Computed values

r²SCAN+D3(BJ) predicts that Zr$_{4}$S$_{5}$Te$_{3}$ (Pm) (at the lattice parameters of Pt$_{4}$S$_{5}$Te$_{3}$) (remark: doubtful: a control may not isolate what it is meant to, or may not be quite as described) has a DOS within ~0.4 eV of E$_{F}$ of 0.196 states/eV per atom.
LDA gives NaSrSbCl$_{6}$ (P312) (at the lattice parameters of NaCaSbCl$_{6}$) a harmonic average of the effective mass of holes over crystal directions of 1.168 mₑ.
HSE06+D3(BJ) predicts that aluminum gallium lead bromide (AlGaPbBr$_{6}$) (R3) (uniaxially strained by +1% along [11$\bar{2}$0], zero transverse strain) has a theoretical band gap E$_{g}$ of 3.60 eV.
PBEsol gives iron silicide (Fe$_{2}$Si) (P$\bar{3}$m1) (biaxial ε$_{∥}$ = -1%, (0001) plane) a unit cell dimension a of 3.846 Å, a length of lattice vector c of 4.809 Å, a density ρ of 7.536 g/cc, an average nearest-neighbor distance of 2.344 Å, a shortest Fe–neighbor distance in the first coordination shell of 2.326 Å and a d$_{max}$ from Fe to its first coordination shell of 2.416 Å. When unstrained Fe2Si (hexagonal, P-3m1) is measured, a = 4.052 Å. When unstrained Fe2Si (phase not stated) is measured, the density is 7 g/cm³.
EV93 predicts that NbPt2Se4Te2 (Cm) (+0.5% uniaxial strain along [010]) has a DOS within ~0.2 eV of E$_{F}$ of 0.471 states/eV per atom.
HLE17 predicts that the Ca-Li-Au-In compound Ca$_{2}$LiAuIn$_{4}$ (Amm2) has a DOS within ~0.2 eV of E$_{F}$ of 0.396 states/eV per atom.
PBEsol predicts that cerium iridium cobalt silicide (CeIrCoSi$_{2}$) (F222) has a net spin moment of 0.09 Bohr magnetons per atom.
PET-OMat-S (machine-learned potential) predicts that Sc4NiPt3Cu4Sn4 (P-43m) (+1% biaxial strain in the (001) plane) has a volume per atom of 17.0 Å^3/atom.